First-principles data

ordered Ge0.75Sn0.25C (Pm) was studied in WC, where its computed band-gap energy equals 0.00 eV.
SbSO (I4/mmm) was studied in TM, where its computed band-gap energy equals 0.00 eV.
NaBaTeF (P4/nmm) was studied in HSE06, where its computed band-gap energy equals 3.46 eV.
La2RhCd4Ge2 (I4/mmm) was studied in BEEF-vdW, where its computed band-gap energy equals 0.00 eV.
Zn4SbP3I4 (Cm) was studied in LDA, where its computed band-gap energy equals 0.00 eV.
Within BLYP, Sn3Ge12Pb (P3m1) is found to have a computed band-gap energy of 0.00 eV.
TlTmTe2 (R-3m) was studied in HSE06 (remark: not the ground state), where its computed band-gap energy equals 0.00 eV.
Within PBEsol, MoRu2AlN4 (P3m1) is found to have a computed band-gap energy of 0.00 eV.
TiZr3S4Se4 (P3m1) was studied in HSE06+D3(BJ), where its computed band-gap energy equals 0.23 eV.
CuCsF6 (R-3) ((10-10) biaxial strain, ε = +1.5%) was studied in DD-RSH-CAM, where its computed band-gap energy equals 6.13 eV.
C6HBr2N3O6 (C2) was studied in HSE06+D3(BJ), where its computed band-gap energy equals 3.74 eV.
PtRuCr2 (Pmmm) was studied in r2SCAN, where its computed band-gap energy equals 0.00 eV.
ordered In0.6Al0.3Ga0.1P (Pm) was studied in GLLB-SC, where its computed band-gap energy equals 2.02 eV.
Within SCAN, Al3Ru (P63/mmc) is found to have a computed band-gap energy of 0.00 eV.
Ca2LaSbO6 (P21/c) was studied in HSE06, where its computed band-gap energy equals 5.30 eV.
Within r2SCAN, AlBN2 (R3m) is found to have a computed band-gap energy of 3.78 eV.
Y2HoO4I (P4/mmm) was studied in mBEEF, where its computed band-gap energy equals 1.94 eV.
Pt3ZrSr2Sb4 (P-4m2) ((001) biaxial strain, ε = +1.2%) was studied in TM, where its computed band-gap energy equals 0.00 eV.
Within BEEF-vdW, Sc2MgO (R-3m) is found to have a computed band-gap energy of 0.00 eV.
ScCuOTe (P4/nmm) was studied in SCAN, where its computed band-gap energy equals 0.74 eV.
B4SbAsP2 (Pm) (+3% shear, axes [010] and [001]) was studied in GLLB-SC, where its computed band-gap energy equals 0.49 eV.
Fe2Ca3O5Br2 (I4/mmm) ((001) biaxial strain, ε = -3%) was studied in rev-vdW-DF2, where its computed band-gap energy equals 0.00 eV.
Within r2SCAN, CoNiAl2 (P21/m) is found to have a computed band-gap energy of 0.00 eV.
Within HSE06, NbLu2LiO6 (P21/c) (lattice fixed to that of LiLa2NbO6) is found to have a computed band-gap energy of 5.17 eV.
Within LDA, dichromium nitride (P42/mnm) is found to have a computed band-gap energy of 0.00 eV. Experiment gives Cr2N (P-31m) a band gap of 0 eV (metallic, no gap).
FeCaSrBeO6 (F-43m) was studied in HSE06, where its computed band-gap energy equals 0.00 eV.
NiCu2Al3 (P4/mmm) was studied in optB88-vdW, where its computed band-gap energy equals 0.00 eV.
Within HSE06, NbHf4Se5Te5 (P3m1) is found to have a computed band-gap energy of 0.00 eV.
Within r2SCAN, Bi2AuK2Cs3 (R-3m) (+1.8% shear, axes [0001] and [11-20]) is found to have a computed band-gap energy of 0.90 eV.
Within vdW-DF2, NiRu2 (Pnma) (lattice fixed to that of Co2Ni) is found to have a computed band-gap energy of 0.00 eV.
Within HSE06, Pb7STe6 (R-3m) is found to have a computed band-gap energy of 1.07 eV.
Within HSEsol, HgPbSSe (P3m1) is found to have a computed band-gap energy of 1.06 eV.